Ca2HfO4 (space group Pbca, #61), wavelength: 165, thickness: 2000, diameter: 50, bias: 3, gap: HSE06, bands: semilocal
functional: AMSET (on r2SCAN's bands)
mobility of electrons in the photodiode: 25.0 cm²/(V s)
mobility of holes in the photodiode: 2.5 cm²/(V s)

ordered W0.875Mo0.125Se2 (space group P-6m2, #187)
functional: AMSET (on HSE06's bands)
mobility of electrons in the photodiode: 1461.2 cm²/(V s)
mobility of holes in the photodiode: 1060.5 cm²/(V s)

SrZrO3 (space group Pnma)
functional: AMSET (on r2SCAN's bands)
mobility of electrons in the photodiode: 32.0 cm²/(V s)
mobility of holes in the photodiode: 4.4 cm²/(V s)

PbGe3Se4 (space group Pm, #6)
functional: AMSET (on HSE06's bands)
mobility of electrons in the photodiode: 44.0 cm²/(V s)
mobility of holes in the photodiode: 28.0 cm²/(V s)

ZrSi2O6 (space group C2/c, #15)
functional: AMSET (on r2SCAN's bands)
mobility of electrons in the photodiode: 2.3 cm²/(V s)
mobility of holes in the photodiode: 4.4 cm²/(V s)

Cs2SbBr5 (space group I4mm, #107), wavelength: 200, thickness: 2000, diameter: 80, bias: 5, gap: HSE06, bands: semilocal
functional: AMSET (on r2SCAN's bands)
mobility of electrons in the photodiode: 3.1 cm²/(V s)
mobility of holes in the photodiode: 1.3 cm²/(V s)

Ca2VN3 (space group C2/c, #15)
functional: AMSET (on r2SCAN's bands)
mobility of electrons in the photodiode: 10.0 cm²/(V s)
mobility of holes in the photodiode: 16.1 cm²/(V s)

P2Te2O9 (space group Cc)
functional: AMSET (on r2SCAN's bands)
mobility of electrons in the photodiode: 1.2 cm²/(V s)
mobility of holes in the photodiode: 2.8 cm²/(V s)

Ba4In2Te2S5 (space group P4/mbm, #127)
functional: AMSET (on r2SCAN's bands)
mobility of electrons in the photodiode: 2.0 cm²/(V s)
mobility of holes in the photodiode: 7.5 cm²/(V s)

Ba2AuBi (space group Fm-3m, #225), wavelength: 850, thickness: 1500, diameter: 30, bias: 3, gap: HSE06, bands: hse06, electron mobility: 150, hole mobility: 110
functional: a device simulation on DFT inputs
remark: with an input set by hand
mobility of electrons in the photodiode: 150.0 cm²/(V s)
mobility of holes in the photodiode: 110.0 cm²/(V s)

SrYAgS3 (space group Cmcm, #63), wavelength: 980, thickness: 1000, diameter: 20, bias: 1, gap: HSE06, bands: hse06
functional: AMSET (on HSE06's bands)
mobility of electrons in the photodiode: 16.9 cm²/(V s)
mobility of holes in the photodiode: 10.8 cm²/(V s)

SrSCl (space group Immm)
functional: AMSET (on r2SCAN's bands)
mobility of electrons in the photodiode: 10.7 cm²/(V s)
mobility of holes in the photodiode: 2.8 cm²/(V s)